Computed values

r²SCAN run on O5 Sc2 Tc1 [#84] finished: volumetric mass density = 4.83 g cm⁻³, signed distance to the hull of all other phases (positive above) = 60 meV atom⁻¹, E_coh = 6.54 eV/atom
PBEsol run on Al1 Ca1 Si1 [#12] finished: net magnetic moment μ = 0.00 μ_B/atom